| Compound | Space group | System | experimental value | Theory | Result |
|---|---|---|---|---|---|
| V2O3 | Ibca | - | - | r²SCAN+U with independent particles and r²SCAN+U's gap, at long wavelengths | long-wavelength birefringence in the independent-particle approximation 0.056; n(0) (IPA) 2.47 |
| hexagonal LuAP | P6₃cm, #185 | temperature: 300 | LuAlO3 (perovskite, Pnma): thermal conductivity = 11 W/(m K) (single crystal, undoped, approximate literature average) | Boltzmann equation in PET-MAD, on a structure that the potential relaxed and DFT didn't | mean phonon thermal conductivity κph at 300 K from the Peierls-Boltzmann equation with a learned interatomic potential 13.27 W/m-K; maximum directional lattice thermal conductivity κ_lat at T = 300 K (BTE with MLIP force constants) 15.56 W/m-K; κL along the lowest-κ direction at 300 K (MLIP, BTE) 12.13 W/m-K; ratio of maximum to minimum directional lattice thermal conductivity at 300 K from the Boltzmann transport equation with a machine learning interatomic potential 1.28; average lattice thermal conductivity without isotope scattering at 300 K from the Boltzmann transport equation with a machine-learned interatomic potential 13.40 W/m-K; avg. phonon linewidth/frequency (300 K, BTE, ML potential) 1.43 % |